Task: estimate the TASK on r²SCAN geometries result for Ge-doped InSb (F-43m, 9.0×10²⁰ cm⁻³, 6.25% of In sites substituted) (periodically repeated neutral impurity, at the pure host's r2SCAN+rVV10 lattice constants, SOC not included) (remark: the same calculation in HSE06 missed its lab check).
Answer: Moss–Burstein shift from rigid-band filling of the pure host to the same electron concentration 1.219 eV, electron effective mass from the plasma frequency (undoped host, rigid bands, same n) 0.215 mₑ and unscreened plasma energy E$_{p}$ for an equal density of conduction electrons in the frozen band structure of the undoped crystal 2.40 eV

Q: What does TASK on r²SCAN geometries give for Si-doped GaSb (F-43m, 2.7×10²⁰ cm⁻³, 1.56% of Ga sites substituted) (periodically repeated neutral impurity, at the pure host's r2SCAN+rVV10 lattice constants, SOC not included) (remark: the same calculation in HSE06 missed its lab check; the sampled k-points may miss some valleys)?
A: The upward shift of the absorption onset energy (pristine host, same electron density, uniform neutralising background) is 0.459 eV, the electron effective mass from the plasma frequency (undoped host in jellium, same n) is 0.159 mₑ and the unscreened ħω_p (undoped host, same electron count, jellium background) is 1.54 eV.

Q: What does r2SCAN meta-GGA give for Ca-doped InAs (F-43m, 2.8×10²⁰ cm⁻³, 1.56% of In sites substituted) (periodically repeated neutral impurity, at the pure host's r2SCAN+rVV10 lattice constants, SOC not included) (remark: the same calculation in HSE06 missed its lab check)?
A: The shift of the absorption onset to higher energy on adding as many holes to the rigid bands of the undoped host is 0.247 eV, the hole optical mass from rigid-band filling of the pure host to the same carrier concentration is 0.468 mₑ and the unscreened intraband plasma energy ħω_p of the dopant-free host with the Fermi level rigidly shifted to the same hole density is 0.904 eV.

Q: What does LAK on r²SCAN+rVV10 geometries give for γ-InSe in space group R3m with Cl on 6.25% of its Se sites, N(Cl) = 1.1×10²¹ cm⁻³ (bulk layered solid, neutral supercell doping, In-bonded site (3 neighbors) in the +z half of its layer, frozen undoped r2SCAN+rVV10 lattice, scalar-relativistic (no SOC)) (remark: the same calculation in HSE06 missed its lab check; the sampled k-points may miss some valleys)?
A: The upward shift of the absorption onset energy (pristine host, same electron density, uniform neutralising background) is 0.849 eV, the electron effective mass from the plasma frequency (undoped host in jellium, same n) is 0.415 mₑ and the unscreened ħω_p (undoped host, same electron count, jellium background) is 1.88 eV.